Task: estimate the DFT-PBEsol result for TaSbO₅ in Cmmm.
Answer: enthalpy of formation -1.75 eV/atom

Task: estimate the DFT (LDA) result for SiS₂ in P6₂22.
Answer: direction-averaged hole mass mh (harmonic mean) 0.894 m₀

Task: estimate the MACE-MPA-0 (machine-learned potential) result for Ge₃Sc₂Se₃Te₃ in C2/m (at 1 GPa).
Answer: atomic volume 25.6 Å³/atom

Task: estimate the DFT-PBEsol result for alpha-VAg₃O₄.
Answer: calculated minimum vertical band gap 1.111 eV

Q: What does DFT-PBE give for GaCuSSe in Pmm2 (+2% biaxial strain in the (001) plane, other dimensions held)?
A: The mean NN distance is 2.385 Å, the smallest first-neighbour distance of sulfur is 2.330 Å and the longest S bond length in the first coordination shell is 2.408 Å.

Q: What does AM05 give for AlIn₂P₂As in P3m1 (remark: doubtful: it includes the strain energy of another functional's geometry)?
A: The enthalpy of formation is -0.28 eV/atom.

Q: What does vdW-DF-cx give for Zr₃HfO₈ in Pmm2 (remark: doubtful)?
A: The direction-averaged hole mass mh (harmonic mean) is 1.564 m₀.

Task: estimate the BLYP result for InZn in Pmma (on the lattice of MgZn) (remark: doubtful).
Answer: ⟨vF⟩ 13.42 10⁵ m/s

Task: estimate the DFT-PBE result for AlCo₂CuO₄ in C2/m (-2% biaxial strain in the (001) plane).
Answer: atomic volume 10.1 Å³/atom

Q: What does DFT-PBEsol give for Hf₂PbCaO₆ in P4/mmm (remark: without LO-TO splitting)?
A: The highest Γ-point phonon frequency is 816 cm-1.

Task: estimate the SevenNet-0 (machine-learned potential) result for Ge₃As₄ in P6₃.
Answer: lowest zone-center optical phonon frequency (negative if imaginary) 18.01 cm-1

Q: What does MACE-MPA-0 (machine-learned potential) give for SnSiO4 in Cmmm (+0.5% uniaxial strain along [100])?
A: The atomic volume is 10.2 Å³/atom.